First-principles data

| compound | space group | functional | result |
|---|---|---|---|
| NbCo3Al2 | P4/mmm, tetragonal | MACE-MPA-0 (machine-learned potential) | single-crystal elastic constant C44 102.0 GPa; Voigt-Reuss-Hill Poisson ratio ν_VRH 0.288; polycrystalline longitudinal sound velocity 6.631 km s⁻¹; S-wave velocity of the polycrystalline material 3.616 km s⁻¹; Θ_D (elastic) 516.2 K |
| Sr2SiGeH12 | R-3m, rhombohedral | PBEsol | single-crystal elastic constant C44 10.79 GPa; highest zone-center phonon frequency of the computed cell 1837 cm-1; Voigt-Reuss-Hill Poisson ratio ν_VRH 0.275; polycrystalline longitudinal sound velocity 5.026 km s⁻¹; S-wave velocity of the polycrystalline material 2.800 km s⁻¹; Θ_D (elastic) 436.1 K |